DFT results

crystal; symmetry; case; theory; remark; result
HfF4 (100); -; reaction Hf(SCH3)* + F* + CH3SH(g) → Hf(SCH3)2* + HF(g) at a top Hf atom (originally bonded to 6 F), 1.52 nm² cell; ωB97M-V//r2SCAN+rVV10; "not checked against measurements; a state may be metastable"; ligand uptake energy (negative = exothermic) 0.81 eV
Pt(CH3)2 + SiH2Cl2 → Pt(SiH2Cl)(CH3)2Cl (gas phase, oxidative addition); -; -; transition-state theory with Eckart tunneling on CCSD(T)//ωB97X-D3(BJ); "the same calculation in ωB97M-V missed its lab check on rates; overstated, as the saddle lies below the reactants; may be far slower at low pressure; its basis overbinds saddles with such heavy atoms, so the barrier is probably too low"; "log10 rate constant (cm3 molecule-1 s-1, 100 °C, high-P limit) -9.6; log10 rate constant (cm3 molecule-1 s-1, 200 °C, high-P limit) -9.8; log10 rate constant (cm3 molecule-1 s-1, 300 °C, high-P limit) -10.4; log10 rate constant (cm3 molecule-1 s-1, 400 °C, high-P limit) -11.0"
adsorbate-free Ru(0001); -; "surface Ru atom (bonded to 9 Ru, and to I of the adsorbate; level with the adsorbate-free surface's top heavy atom; one of 3 alike) beside intact adsorbed EtI, coverage 0.99 per nm²"; r2SCAN+rVV10; at best metastable, as a reacted form is lower; "d_min(Ru–Ru) 2.59 Å; longest Ru–Ru bond length 2.76 Å; r(Ru_surf–I_ads) 2.68 Å"
gallium arsenide; F-43m; Be substituting for Ga at the (111) coherent twin boundary, a rotation twin, charge -1; r2SCAN (VASP); -; "beryllium Bader net charge at the nearest site to the fault plane 1.5 e; d_min(Be–As) at the site closest to the fault plane 2.296 Å; off-center displacement of Be at the site closest to the fault plane 0.01 Å; Bader charge of Be far from the fault 1.5 e; shortest Be–As bond length far from the fault 2.295 Å; off-center displacement of Be far from the fault 0.01 Å"